Simulation summary

Formula	Symmetry	Case	Functional	Result
BaFeP₂Pd	F222	in the BaFeNiP₂ lattice	BLYP	density of states within about 0.4 eV of the Fermi energy 0.758 states/eV per atom
Cd₇In₃O₂	Cmmm	-	r2SCAN	density of states within about 0.4 eV of the Fermi energy 0.271 states/eV per atom
Al₃In₃P₅Sb	P3m1	biaxially strained by -3% in the (101̄0) plane	HSE06	density of states within about 0.4 eV of the Fermi energy 0.045 states/eV per atom
Ca₃N₈NaTa₄	R3̄m	uniaxially strained by -1.5% along [112̄0]	PBEsol	density of states within about 0.4 eV of the Fermi energy 0.276 states/eV per atom; energy relative to the unstrained structure 3.371 meV atom⁻¹; axial stress under uniaxial loading (tensile positive) -6.029 GPa